| Formula | System | Functional | Remark | d_min(Si–Si) across the vacancy, q = 0 [Å] |
|---|---|---|---|---|
| Si2N2O/Si(001) interface with a nearby oxygen vacancy | 1.8 Å deep in the a-Si2N2O layer measured from interface 2, bonded to 2 Si | HSE06 | one site in one model; the defect moves or rebonds away from this site | 3.98 |